Computed values

Within BEEF-vdW, a (110) slab of Mg2Zn3Ga4 (Fmmm) (4.4 Å thick layer) (remark: doubtful: it includes the strain energy of another functional's geometry) is found to have a surface energy per unit area of 0.57 J/m².

The (100) surface of AgCuS (Pnma) (11.9 Å film) was studied in r2SCAN+D3(BJ)-ATM, where its surface energy per unit area equals 0.85 J/m².

A (010) slab of ZrCuSn (Pnma) (4.3 Å thick layer) was studied in r2SCAN, where its surface energy per unit area equals 1.36 J/m².

Within HSE06, a (10-11) slab of Ta3Nb4Co6 (R-3m) (12.6 Å thick layer) (remark: doubtful: it includes the strain energy of another functional's geometry) is found to have a surface energy per unit area of 3.12 J/m².

A (010) slab of ordered AgTe0.5SSe0.5 (Cmc2_1) (8.4 Å thick layer) was studied in r2SCAN, where its surface energy per unit area equals 0.09 J/m².

Within LDA, the (001) surface of Ca2PN3 (Cmce) (5.6 Å film) (remark: doubtful: it includes the strain energy of another functional's geometry) is found to have a surface energy per unit area of 1.39 J/m².

Within r2SCAN, a (010) slab of AuAsTe (Cm) (4.0 Å thick layer) (remark: doubtful: it includes the strain energy of another functional's geometry) is found to have a surface energy per unit area of 0.28 J/m².

Within MACE-MPA-0 (machine-learned potential), a (100) slab of Au3Cu (I4/mmm) (5.9 Å thick layer) is found to have a surface energy per unit area of 0.93 J/m².

A (101) slab of V6Ga2C (I4/mmm) (13.2 Å thick layer) was studied in r2SCAN, where its surface energy per unit area equals 2.43 J/m².

Within r2SCAN+rVV10, a (010) slab of Pt6Ni5Si (Cmmm) (11.5 Å thick layer) is found to have a surface energy per unit area of 2.64 J/m².

Within rev-vdW-DF2, a (010) slab of Zr2ZnSi (Amm2) (5.7 Å thick layer) (remark: doubtful: it includes the strain energy of another functional's geometry) is found to have a surface energy per unit area of 2.29 J/m².

A (100) slab of CdHg2S3 (Imm2) (12.4 Å thick layer) was studied in PET-OMat-S (machine-learned potential), where its surface energy per unit area equals 0.22 J/m².

A (110) slab of ScHfCuGa (F-43m) (4.6 Å thick layer) was studied in PBEsol, where its surface energy per unit area equals 1.54 J/m².

Within HISS, the (100) surface of Pd4Sn (Fdd2) (4.8 Å film) (remark: doubtful: it includes the strain energy of another functional's geometry) is found to have a surface energy per unit area of 1.18 J/m².

Within vdW-DF-cx, a (11-20) slab of Rh2Co3Ni (P3m1) (5.1 Å thick layer) (remark: doubtful: it includes the strain energy of another functional's geometry) is found to have a surface energy per unit area of 3.12 J/m².

Within LDA, a (110) slab of CuZnAs (F-43m) (10.1 Å thick layer) (remark: doubtful: it includes the strain energy of another functional's geometry) is found to have a surface energy per unit area of 0.99 J/m².

Within MS-B86bl, the (110) surface of HfZr2CN2 (I4/mmm) (9.1 Å film) (remark: doubtful: it includes the strain energy of another functional's geometry) is found to have a surface energy per unit area of 1.42 J/m².

Within PET-OMAD-S+D3(BJ) (machine-learned potential), a (11-20) slab of KBiSSe (R3m) (10.4 Å thick layer) is found to have a surface energy per unit area of 0.74 J/m².

A (010) slab of SrCF (C2/m) (8.1 Å thick layer) was studied in SevenNet-0 (machine-learned potential), where its surface energy per unit area equals 0.52 J/m².

A (100) slab of ordered Cs0.5Li0.5I (P4/nmm) (11.0 Å thick layer) was studied in PBEsol+SOC, where its surface energy per unit area equals 0.12 J/m².

A (11-20) slab of Sc4GaGeC2 (P-6m2) (6.5 Å thick layer) was studied in PBEsol, where its surface energy per unit area equals 1.44 J/m².

The (11-20) surface of CoPt2Ni2Si4 (P3m1) (3.9 Å film) was studied in PET-OMat-S (machine-learned potential), where its surface energy per unit area equals 1.35 J/m².

A (110) slab of Ni2AgAl3 (P4/mmm) (8.1 Å thick layer) was studied in r2SCAN, where its surface energy per unit area equals 1.49 J/m².

The (010) surface of NaCNS (Pnma) (10.0 Å film) was studied in PET-MAD-S 1.6 (machine-learned potential), where its surface energy per unit area equals 0.20 J/m².